According to r2SCAN, Na diffusing by the vacancy mechanism in Ni2Al3 (P-3m1, No. 164) (on Ni's site, paired with a vacancy of Ni) (remark: not checked against measurements; the host rearranges differently round the pair and the lone vacancy; in the lowest pair an atom of Al has filled the Ni vacancy and left its own site empty) has a solute–vacancy binding energy (positive = attractive) of 1.33 eV.
At the r2SCAN level, He at a vacancy trap on the O sublattice of RuO2 (ruthenium dioxide) (P4_2/mnm, No. 136) (remark: not checked against measurements; run without spin, though r2SCAN would give the crystal moments; it has a very soft mode at the vacancy, so its vibrations are rough) shows a log10 of the vacancy concentration per host atom required to trap 50% of the He at 100 °C of -21.2, a log10 of the vacancy concentration per host atom required to trap 50% of the He at 400 °C of -12.1 and a log10 of the vacancy concentration per host atom required to trap 50% of the He at 800 °C of -8.0.
According to r2SCAN, B at an W site in a-W36Si14N50 (mean over sites) (remark: not checked against measurements; a learned potential made the glass) has a substitution energy with bulk B and bulk W as reference states of -0.20 eV.
According to r2SCAN, zinc on the hafnium site near the interface of a-HfO2 on a-InGa3Zn2O8 (0.1 Å into the amorphous InGa3Zn2O8 from interface 1, at a site bonded to 6 O) (remark: one site in one model; a metastable level in HSE06; the glass itself may hold the carrier; includes a wider rearrangement of the stack; not converged with the cell's size; the same calculation in HSE06 missed its lab check) has a (0/-1) charge transition level above the a-InGa3Zn2O8 VBM of 0.64 eV.
At the HSE06 level, interstitial H in amorphous In-Ga-Mg oxide (In:Ga:Mg = 1:1:1) (154-atom sample no. 1) (remark: a learned potential made the glass; not checked against measurements; the RPA puts such levels lower in energy; corrected for the glass's own relaxation) shows a (+1/-1) transition level below the conduction band minimum (most stable site for each charge state, hydride only for charge -1) of -0.65 eV and an Ec − E(+1/-1), lowest-energy site for each charge state of -0.03 eV.
At the r²SCAN-D4//rev-vdW-DF2 level, solid Fe(C8H15N2O)2 (C8H15N2O has SMILES CC([O-])=C(C)N=NC(C)(C)C) (molecular crystal, space group P21, 6 formula units per primitive cell) (remark: the same calculation in rev-vdW-DF2 missed its lab check on differences between like compounds) shows a static energy of sublimation ΔE_sub, phonons and molecular vibrations excluded of 115.1 kJ/mol, a ΔH_sub(298 K) estimated as ΔE_static − 2RT of 110.1 kJ/mol and a D4 term of the sublimation energy excluding zero-point and thermal effects of 79.6 kJ/mol.
According to r²SCAN+rVV10, NaCl-type GaN with 25% Ca and 25% Ge substitution on the cation sublattice (stress-free, one quasi-random Ga24Ca12Ge12N48 cell) has a volume per cation site of 22.06 Å³.
According to RPBE//r²SCAN+rVV10, the etch step *GaF3 + HCl(g) → *GaF3-Cl + H (on 1 O), where Cl is shared with Ga (HCl splitting its H-Cl bond) on fluorinated (010) surface of β-Ga2O3, with terminal and bridging F at 2.9 and 8.7 nm⁻² respectively (1.37 nm² cell) (remark: not checked against measurements; the surface is metastable, as it has a lower form) has a reactant adsorption energy (negative if bound) of -0.02 eV and an energy of the same dissociation from the separated reactants to its lowest product found, which may be bonded otherwise than in the equation of -0.37 eV.
At the r²SCAN+rVV10//rev-vdW-DF2 level, CHOH* → HCO* + H* on Rh(100) (remark: the same calculation in rev-vdW-DF2 missed its lab check; further bonds break past the saddle) shows an Ea from the adsorbed reactant of 0.58 eV.
According to rev-vdW-DF2, the surface reaction Ta(CH3O)(NH2)(ads) → Ta(CH3OH)(NH)(ads) on N-terminated ε-TaN(10-11) (remark: this method missed its lab check) has an Ea from the adsorbed reactant of 1.70 eV.
According to PBEsol on r²SCAN+rVV10 geometries, a ferroelectric Pca2_1 Hf0.5Zr0.5O2(001) film sandwiched between W(110) electrodes under short-circuit conditions (8 cation planes thick, ordered alloy, bcc W strained to fit the film, abrupt single-domain model, polarization counted from cubic fluorite, with Sc in place of all the outermost cations and 1/2 O removed for each outermost cation at its top interface, polarized toward the top interface) (remark: not checked against measurements; the film became distorted at an interface) has a change in electron barrier height at the top interface relative to the stoichiometric interface of -1.10 eV.
According to r²SCAN on HSE06 geometries, a Zn substitutional on Al complexed with a Ga substitutional on Al (Zn(Al)–Ga(Al)) in AlN (aluminum nitride) (charge +1, spin 1, about Cs symmetry, nucleus: Al with 4 N at 1.87 to 1.91 Å, 1.91 Å from the atom with the most spin, mean of 2 alike) (remark: the isotropic part lacks core polarization) has an a_iso(²⁷Al) of -10.2 MHz and an axial part b of the aluminum-27 hyperfine interaction (A∥ = A_iso + 2b) of 0.46 MHz.
According to PBEsol, the band of the bend of OH bonded to Si (mixed with the motion of the slab's own bonds; the lower in wavenumber of 2 such; one mode per cell) at the reacting site after the step O-HfBr3* + NH3 → O-HfBr2(NH2)* + HBr (earlier: HfBr4 binds at O-H and loses Br as HBr) on α-cristobalite SiO2(101) with 4.9 single silanols per nm² (1.6 nm² cell) (remark: such values missed their lab check in r2SCAN+rVV10; another conformer than in r2SCAN+rVV10; the product may have lower forms; less sure, as it couples to atoms that were held) has a harm. freq. of 865 cm-1.
According to PBEsol, tetragonal (P42/nmc) HfO2 with Y on 6.25% of the cation sites and V on 6.25% of the cation sites (stress-free, one quasi-random Hf28Y2V2O64 cell) (remark: the same calculation in r2SCAN+rVV10 missed its lab check; the tetragonal cell is distorted, and is tetragonal only on average) has a ΔE relative to the polar Pca2_1 phase of -7.8 meV per formula unit.
At the r2SCAN level, a Zn atom (bonded to 4 O; 2.51 Å from the defect) at interstitial H (charge -1; as a hydroxyl; nearest metals Zn at 2.5 Å, Zn at 2.6 Å, Zn at 2.7 Å, Zn at 2.7 Å and In at 2.9 Å) in amorphous In-Zn mixed oxide with a molar In-to-Zn ratio of 1:3 (remark: not checked against measurements; a learned potential made the glass; it may ionize in a larger cell; metals trap two of the electrons, and in HSE06 such forms are almost never as stable as charge +1; includes a lasting rearrangement of the glass; without the cell's charged background, about 0.2 eV higher per unit of positive charge; with the core hole its sign may differ) shows a Zn 1s binding energy shift without final-state effects, relative to the Zn average in the defect-free film of 0.31 eV and a defect-induced initial-state shift in the Zn 1s binding energy of the same atom of 0.51 eV.
According to PBEsol on r²SCAN geometries, Fe on C's site in Mo2C (Pbcn) (remark: not checked against measurements) has a Fe impurity formation energy, referenced to bulk Fe and diamond of 4.01 eV.
At the r2SCAN level, bismuth interstitial in amorphous Ru50Ta50 (relaxed from the largest voids, mean over sites) (remark: this method missed its lab check; a learned potential made the glass; some hops don't start from their lowest state; single hops understate the barrier to diffusion) shows a lowest barrier for a single hop of 1.04 eV.
At the HSE06 level, a Si substitutional on Hf complexed with a Si substitutional on Hf (Si(Hf)–Si(Hf)) in monoclinic hafnium oxide (net spin 1 μB at charge -1 and 0 μB at charge -2) (remark: one charge is never the lowest (negative U); the host also self-traps holes; such values missed their lab check) shows a full width at half maximum of the emission band at 0 K for hole capture at charge -2 of 0.60 eV.
According to r²SCAN ΔSCF on r²SCAN+rVV10 geometries, a Ta atom (in C8H24N4Ta; bonded to 4 N, and to Ge of the surface) of the adsorbed product of the step Ge-H* + Ta(NMe2)5 → Ge-Ta(NMe2)4* + HNMe2 on Ge(100)-(2×1), with one H on each dimer atom (coverage 0.78 per nm²) (remark: not checked against measurements; the product may have lower forms; less sure for a transition metal in a compound) has an initial-state part of the Ta 4f7/2 shift (relative to Ta bonded to 5 N in gaseous Ta(NMe2)5) of 1.68 eV.
At the HSE06+rVV10 on r²SCAN+rVV10 geometries level, single Re atom on S-deficient freestanding monolayer 1T-SnS2, one S atom removed from the top surface (remark: the same calculation in r2SCAN+rVV10 missed its lab check; a lower state that displaces an atom of the sheet isn't counted) shows an adsorption energy at the most stable site, relative to the isolated atom (positive = bound) of 5.05 eV and an energy of the lowest-energy site referenced to the adatom on the pristine sheet of -1.02 eV.
At the HSE06 level, a missing Si atom complexed with a Mg substitutional on Si (v(Si)–Mg(Si)) in 4H-silicon carbide (on the quasi-cubic site of Si and the quasi-cubic site of Si, net spin 1 μB at charge -1 and 2 μB at charge -2, in a metastable form at charge -2) (remark: the same atoms are lower as another defect; may be a broken-symmetry spin state; the spin is unsure; the pair isn't bound at some charges; from an extrapolated curve; such barriers missed their lab check, and real ones can be far lower) shows a classical hole capture barrier at charge -2 from the configuration coordinate diagram of 1.02 eV.
At the PBE0-D3(BJ)/SMD//B3LYP-D4 level, the aqueous cleavage of the W-N bond of WO2(OH)-NHWO2OH (a cluster model of the oxidised surface of a nitride of W) by F⁻ (3 further explicit waters, etchant at 1 mol/L, a path on which the metal first binds the new group) (remark: this method missed its lab check; includes the metal's uptake of water; the metal may hold too few waters; forms with a further bridge, which can be much lower, were left out) shows a ΔGRC relative to isolated reactants (T = 25 °C) of -45.2 kJ/mol, a Gibbs energy of activation for TS1 measured from the separated reactants (W-F formation and H transfer, 25 °C) of -29.4 kJ/mol, a relative Gibbs energy ΔG of the intermediate (bond uncleaved, incoming non-water group bound to the metal, 25 °C, separated reactants as zero) of -68.4 kJ/mol, a relative free energy of TS2 at 25 °C (W-N cleavage, separated reactants taken as zero) of -56.6 kJ/mol and a free energy of the product complex with respect to the isolated reactants at 25 °C of -106.3 kJ/mol.
According to r²SCAN on HSE06 geometries, a Fe substitutional on Mg (Fe(Mg)) in MgO (magnesium oxide) (charge 0, spin 2, about C2h symmetry, nucleus: Mg with 6 O at 2.09 to 2.10 Å, 4.22 Å from the atom with the most spin, mean of 2 alike) has a ²⁵Mg nuclear quadrupole coupling constant of -0.18 MHz and a spin-up minus spin-down electron count in the atom's Voronoi cell of 0.004 electrons.
At the r²SCAN with semicore states level, a Zn atom (bonded to 4 O at 1.88 to 2.14 Å) in amorphous Ga-Zn mixed oxide with a molar Ga-to-Zn ratio of 2:1 (defect-free, quenched sample 6) (remark: such values missed their lab check; a learned potential made the glass; the sign means little, as η is near 1) shows a nuclear quadrupole coupling constant C_Q of ⁶⁷Zn of -27.8 MHz.